First-principles data

RbHgInF6 [P312] | SevenNet-0 (machine-learned potential) | frequency of the lowest Γ-point optical mode (negative values denote imaginary frequencies) 43.80 cm^-1
Mg2C [Fm-3m], +1.5% biaxial strain in the (001) plane | vdW-DF3-opt1 | frequency of the lowest Γ-point optical mode (negative values denote imaginary frequencies) 355.3 cm^-1
Au2 Pt1 Ti1 [P4/mmm, no. 123] | HSE06 | frequency of the lowest Γ-point optical mode (negative values denote imaginary frequencies) 83.98 cm^-1
Al1 In1 P2 [P3m1, no. 156], at p = 2 GPa | GFN1-xTB (tight binding) | frequency of the lowest Γ-point optical mode (negative values denote imaginary frequencies) 48.12 cm^-1